Calculated properties

With r²SCAN, we obtain for monoclinic Au2Pd8Y (space group C2/m, No. 12) an E_form of -0.37 eV/atom. Calculations on stannite-type ZnCu2GeS4 with DD-RSH-CAM with spin-orbit coupling yield a calculated VBM–CBM gap of 2.25 eV. When it is measured, the band gap is 2.25 eV (stannite, 300 K, direct). With r²SCAN, we obtain for trigonal PdK2C2 (space group P-3m1, No. 164) a ρ_calc of 2.91 g/cm3, a decomposition energy ΔE_d (compound minus competing phases) of -25 meV atom⁻¹ and an atomisation energy per atom of 4.27 eV/atom. With the study of doping limits (r²SCAN, against HSE06's band edges), we obtain for kesterite-type SnMgCu2Se4 a depth of the n-type pinning level below the bottom of the conduction band of 0.26 eV, a p-type pinning level E_pin − E_VBM of 0.24 eV and a higher of the two doping limits, each measured into the gap from its band edge of 0.26 eV.